Computed values

With rev-vdW-DF2, we obtain for Mn$_{2}$AsP$_{2}$ (P6$_{3}$/mmc) an a-axis lattice constant of 2.976 Å, a c lattice constant of 16.84 Å, a ρ of 6.347 g/cc, a nearest-neighbor distance averaged over all atoms of 2.299 Å, a shortest As–neighbor distance in the first coordination shell of 2.457 Å and a maximum first-shell bond length around arsenic of 2.457 Å.
With PBEsol+D3(BJ)-ATM, we obtain for AlYO$_{3}$ (Imma) an electron effective mass m* of 0.77 mₑ.